Simulation summary

We ran r2SCAN+rVV10 on the NbNi<sub>2</sub>Al<sub>5</sub> (116) surface (space group I4/mmm, no. 139) (NSP calculation) and found that its workfunction is 4.44 eV.
We ran r2SCAN on the MnNi<sub>5</sub> (151) surface (space group Cmmm, no. 65) and found that its workfunction is 4.51 eV.
We ran r2SCAN+rVV10 on the Rb<sub>12</sub>Au<sub>6</sub>O (01-12) surface (space group R-3, no. 148) and found that its workfunction is 2.14 eV.
We ran r2SCAN on the (101) surface of AlTi2O5 (space group C2/m) and found that its workfunction is 3.33 eV.
We ran r2SCAN on the Zr<sub>4</sub>Al<sub>5</sub> (101) surface (space group I4/mmm, no. 139) and found that its workfunction is 3.89 eV.
We ran r2SCAN on the NiAs-type titanium monoantimonide (10-12) surface and found that its workfunction is 4.12 eV.
When the Sc<sub>2</sub>GaS (010) surface (space group Cmcm, no. 63) is calculated with r2SCAN+rVV10, the workfunction is 3.25 eV.
We ran r2SCAN+rVV10 on the (010) surface of Hf2Se3 (space group Cc) and found that its workfunction is 4.34 eV.
We ran r2SCAN+rVV10 on the hexagonal tantalum disilicide (0001) surface and found that its workfunction is 4.27 eV. When TaSi2 (P6222) is measured, the work function is 4.71 eV (298 K).
When the LiSc<sub>3</sub>Ru<sub>2</sub> (10-13) surface (space group P-3m1, no. 164) is calculated with r2SCAN, the workfunction is 3.46 eV.
When the (10-11) surface of Ni2Si (space group P-62m) (no spin) is calculated with r2SCAN, the workfunction is 4.70 eV. Measurements on Ni2Si (Pnma) find a work function of 4.94 eV.
When the omega-RuCu<sub>2</sub>Al<sub>7</sub> (110) surface is calculated with r2SCAN, the workfunction is 4.08 eV.
We ran r2SCAN on the CaAg<sub>2</sub>Ga (111) surface (space group Pnma, no. 62) and found that its workfunction is 3.58 eV.
When the HfZr<sub>2</sub>C<sub>2</sub> (100) surface (space group Fddd, no. 70) is calculated with r2SCAN, the workfunction is 3.44 eV.
When the (21-31) surface of W2C (space group P-31m) is calculated with r2SCAN, the workfunction is 4.36 eV. When W2C (phase not stated) is measured, the work function is 4.58 eV (Richardson value, A = 190 A/cm2K2, thermionic emission).
We ran r2SCAN+rVV10 on the (111) surface of BaInAs (space group P4/nmm) and found that its workfunction is 3.64 eV.